Calculated properties

Calculations on the (001) surface of CrGeTe2 [Pnnm] (8.1 Å film) with HSE06 (remark: doubtful: this k-mesh is coarse for a metal) yield a workfunction of 4.7 eV.
Calculations on a (100) film of ReCoB (approx. thickness 8 Å, Au instead of the outermost Co) with PBE yield a workfunction of 5.3 eV.
With rev-vdW-DF2, we obtain for the (010) facet of ordered NbAs1.5P0.5 [Cm] (5.0 Å thick layer) a workfunction of 4.5 eV.
With revPBE+D3(BJ), we obtain for the (110) facet of cubic LuH2 (10.6 Å thick layer) a workfunction of 1.8 eV.